Calculated properties

With LDA, we obtain for Fe₅Pt₄Mn (space group P4/mmm) (remark: doubtful) a density of states within about 0.2 eV of the Fermi level of 0.877 states/eV per atom, a spin polarisation near the Fermi level of -13.02 % and a largest spin moment on one atom of 2.713 μB.

With LDA, we obtain for CuAg₅Sn₂ (space group Pm) a density of states within about 0.2 eV of the Fermi level of 0.273 states/eV per atom.

Calculations on CaMgPd₂Si₂ (space group P3̄m1) (under uniaxial strain of +0.5% in the [112̄0] direction) with r2SCAN yield a density of states within about 0.2 eV of the Fermi level of 0.391 states/eV per atom, an energy relative to the unstrained cell of 0.237 meV/atom and a uniaxial stress, positive in tension of 0.730 GPa.

With BEEF-vdW, we obtain for Mn6SiGeC2 (space group I-42m) a density of states within about 0.2 eV of the Fermi level of 0.660 states/eV per atom, a spin polarisation near the Fermi level of 1.19 % and a largest spin moment on one atom of 2.693 μB.

Calculations on Ag₂CuSiSTe₃ (space group Cm) with HSE06 yield a density of states within about 0.2 eV of the Fermi level of 0.215 states/eV per atom.

With r2SCAN, we obtain for PtNi₂Si₆ (space group I4/mmm) a density of states within about 0.2 eV of the Fermi level of 0.261 states/eV per atom.

With r2SCAN, we obtain for MoPSb (space group Cmc2₁) (ε_biax = -2.4% in the (100) plane) a density of states within about 0.2 eV of the Fermi level of 0.219 states/eV per atom, an energy relative to the unstrained cell of 19.67 meV/atom and a mean in-plane stress, positive in tension of -7.415 GPa.

With r2SCAN, we obtain for Ba₃LaCu₄ (space group P4/mmm) a density of states within about 0.2 eV of the Fermi level of 0.910 states/eV per atom.

Calculations on Ti4FeRh (space group P4/mmm) with PBEsol yield a density of states within about 0.2 eV of the Fermi level of 0.812 states/eV per atom.

Calculations on Re₃Ir (space group Pm3̄m) (+2% biaxial strain parallel to (001), zero out-of-plane strain) with r2SCAN yield a density of states within about 0.2 eV of the Fermi level of 0.750 states/eV per atom, a mean Fermi velocity of 5.468 10⁵ m/s, an energy relative to the unstrained cell of 30.11 meV/atom and a mean in-plane stress, positive in tension of 15.87 GPa.

With PBEsol, we obtain for In2Cu3SnSb3 (space group Cm) (+3% uniaxial strain along [010]) (remark: doubtful) a density of states within about 0.2 eV of the Fermi level of 0.441 states/eV per atom and an energy relative to the unstrained cell of 1.516 meV/atom.

With optB88-vdW, we obtain for Ir2Cu2Al3 (space group I4mm) a density of states within about 0.2 eV of the Fermi level of 0.224 states/eV per atom.

With PBEsol+SOC, we obtain for U₂N₂Te (space group P3̄m1) (remark: doubtful) a density of states within about 0.2 eV of the Fermi level of 1.730 states/eV per atom, a largest spin moment on one atom of 1.132 μB and a largest orbital moment on one atom, in size of 1.669 μB.

Calculations on Ca₂MgPt₄Al₃ (space group P4̄m2) with HSE06 yield a density of states within about 0.2 eV of the Fermi level of 0.315 states/eV per atom.

With PBEsol, we obtain for Co₂Pt₂NiAl (space group C2/m) (under uniaxial strain of -3% in the [001] direction) a density of states within about 0.2 eV of the Fermi level of 1.075 states/eV per atom, a spin polarisation near the Fermi level of -54.82 %, a largest spin moment on one atom of 1.454 μB, an energy relative to the unstrained cell of 10.40 meV/atom and a uniaxial stress, positive in tension of -9.309 GPa.

With PBEsol, we obtain for Fe5Co2 (space group C2/m) (+3% uniaxial strain along [010], other dimensions held) a density of states within about 0.2 eV of the Fermi level of 0.630 states/eV per atom, a spin polarisation near the Fermi level of -25.04 %, a largest spin moment on one atom of 2.576 μB and a uniaxial stress, positive in tension of 8.368 GPa.